First-principles data

[rVV10] ReF6 (R-3), at 1 GPa: mean atomic volume = 13.1 Å3/atom
[GFN1-xTB (tight binding)] Pb5SSe2Te2 (#166), R-3m ordering, 29% unlike pairs: mean atomic volume = 26.9 Å3/atom